Simulation summary

Calculations on the (021) face of mullite-type Bi2Ga4O9 with r²SCAN yield a surface energy of 1.04 J/m².

Calculations on double perovskite Mn2FeSbO6 with Boltzmann equation in r2SCAN+U (remark: without scattering by spins) yield a ratio of maximum to minimum directional lattice thermal conductivity at 300 K from the Boltzmann transport equation with r2SCAN+U of 1.12, a minimum over directions of the lattice thermal conductivity κ_l at 300 K from Boltzmann transport using r2SCAN with a Hubbard U correction of 3.22 W/m-K and an average lattice thermal conductivity at 300 K from the Boltzmann transport equation with r2SCAN+U of 3.43 W/m-K.

With G0W0 from r2SCAN, with spin-orbit coupling where it matters, at 300 K, we obtain for InAlN2 [Pna21, #33] a m*_DOS (holes, G0W0) of 2.61 m_0.

Calculations on rhombohedral GeSe with time-dependent r2SCAN yield an energy of the dominant peak in the electron energy-loss spectrum from time-dependent DFT of 17.1 eV.

With G0W0 from r2SCAN (with r2SCAN's spin-orbit coupling added), we obtain for Mg2Ge3O8 [P63mc, #186] a theoretical direct QP gap (G₀W₀+SOC) of 5.81 eV and a theoretical difference between the direct and fundamental band gaps (G0W0+SOC) of 0.04 eV.

With r²SCAN, we obtain for V2RuGe [F-43m, #216] a density of 8.42 g/cc, an energy above the convex hull of competing phases of 79 meV per atom, a cohesive energy E_c of 5.24 eV/atom and a density of states at the Fermi energy of 0.60 per eV per atom.

With r2SCAN with the coupling to phonons, we obtain for InZr4N3 [P63/mmc, #194] a linear specific heat coefficient at the r2SCAN level of 6.81 mJ/(mol K²).

With r²SCAN, we obtain for the (11-1) surface of Sc2WC2 [C2/c] a surface energy of 2.16 J/m².